Calculated properties

r2SCAN molecular dynamics predicts that the recoil ejection of Cu from the surface of adsorbate-free Cu(110) (topmost Cu, 7-fold coordinated to Cu atoms of the surface, recoiling along the outward normal with an initial 4.723 eV, lateral cell area 0.72 nm², 0 K, single MD trajectory) has a magnetic moment within the Cu's atomic spheres (at 14.92 fs) of 0.00 μB, a magnetic moment within the Cu's atomic spheres (at 30.73 fs) of 0.00 μB, a magnetic moment within the Cu's atomic spheres (at 45.58 fs) of 0.00 μB, a magnetic moment within the Cu's atomic spheres (at 66.41 fs) of 0.00 μB, a magnetic moment within the Cu's atomic spheres (at 87.26 fs) of 0.00 μB and a magnetic moment within the Cu's atomic spheres (at 118.49 fs) of 0.00 μB.